r²SCAN with HSE06 band edges predicts that crystalline HfYN2 on amorphous HfSiO4 (remark: a learned potential made the glass; doubtful) has a Schottky barrier to the valence band of 4.984 eV.